Calculated properties

Compound, Space group, Method, Remark, Result, measured
pyrochlore KOs2O6, -, PBE0, -, magnetic moment 0.01 μB/atom, -
K2EuSiSe5, "P2_1/c, No. 14", r²SCAN0, -, computed lowest direct bandgap 3.32 eV, band gap = 2.0 eV (monoclinic)
EuIrGe3, "I4mm, No. 107", GGA-PBEsol, -, formation energy -0.66 eV per atom, -
thortveitite-type manganese(II) pyrophosphate, -, r²SCAN0, -, computed energy band gap 6.66 eV, -
GaBr3 (gallium tribromide), "P2_1/c, No. 14", GGA-PBEsol, -, computed lowest direct bandgap 3.22 eV, -
lithiophilite (lithium manganese phosphate), -, r²SCAN+D3, D3 may have made this false, Mn spin magnetic moment ms 4.19 Bohr magnetons, "ordered moment = 5.2 μB (olivine, for Mn, neutron diffraction)"
Heusler Pd2ZrAl, -, r²SCAN+D4, -, unit cell dimension a 6.408 Å, "a = 6.406 Å (L2_1 Heusler, polycrystal, powder XRD)"
corundum-type Ti2O3, R-3c, vdW-DF3-opt2, -, C33 318 GPa; C44 96.7 GPa; C66 87.5 GPa, -